Simulation summary

With r2SCAN+D3(BJ), we obtain for a 2D form of indium monoselenide an ionisation energy of 6.22 eV.

With LAK, we obtain for YSc2In2N5 (Immm) (remark: doubtful: it includes the strain energy of another functional's geometry) an energy difference ΔE with respect to the Imm2 ordered configuration of 9.031 meV per atom.

With r2SCAN+SOC, we obtain for Au4Li4Ge (I4/mmm) a cell volume per atom of 16.1 Å3/atom.

In experiments on Pd (Fm-3m), the band gap is 0 eV (a metal, no gap). With PBEsol+DMFT, we obtain for hcp palladium a computed energy band gap of 0.00 eV.

With HSE06, we obtain for ordered Cd0.8Hg0.2S0.8Te0.2 (Cm) (-1.6% biaxial strain in the (001) plane) a computed lowest direct bandgap of 0.959 eV, an energy relative to the unstrained structure of 3.237 meV per atom and a mean in-plane stress (negative in compression) of -1.052 GPa.

Calculations on CsBH2F2 (P-4m2) (Pmm2 order with 67% unlike pairs) with PBEsol yield an isotropic aggregate VP of 2.664 km s⁻¹, an isotropic aggregate VS of 1.385 km s⁻¹ and a Debye temperature from elastic constants of 179.2 K.

With r2SCAN, we obtain for Ti2VSn (P42/mmc) a D(E) averaged from about 0.4 eV below to about 0.4 eV above EF of 0.952 states/eV per atom and a largest on-site spin moment of 2.048 Bohr magnetons.

With EAM (force field), we obtain for CoPdTi2 (Pm) (remark: doubtful: it relaxed to a cell whose proportions differ from the given one's by over 8%; without LO-TO splitting) a maximum zone-center phonon frequency (no LO-TO splitting) of 282 cm-1.